Calculated properties

Task: estimate the GFN1-xTB (tight binding) result for C3Si (Pmma) (+1.5% biaxial strain in the (001) plane).
Answer: energy relative to the unstrained cell 5.975 meV/atom and mean in-plane stress, positive in tension 7.579 GPa

Task: estimate the EAM (force field) result for γ-TiAl ([110], [001] shear strain component = +3%).
Answer: energy relative to the unstrained cell 4.339 meV/atom and shear stress 2.771 GPa